Computed values

## LaF3(0001), ligand transfer F* + SiF2Cl2 → Cl* + SiF3Cl, which hands Cl to a top La atom (originally bonded to 9 F), 1.33 nm² cell
r2SCAN+rVV10 results
remark: other bonds change too
Cl-La distance at the transition state (a bond that the reaction forms): 2.91 Å
Si-F distance at the transition state (a bond that the reaction forms): 1.64 Å
Si-Cl distance at the transition state (a bond that the reaction breaks): 2.34 Å
F-La distance at the transition state (a bond that the reaction breaks): 3.46 Å
lower bound on the transition state's imaginary frequency: 40 cm-1